{"formula": "trigonal CoTaBaO₆", "sg": "P312, no. 149", "case": "fixed BaTaRhO₆ cell", "xc": "HSE06", "total magnetic moment per atom [μB per atom]": 0.2}